First-principles data

r2SCAN+U predicts that RbCuFeF₇ (C2) has a V/N of 15 Å³/atom.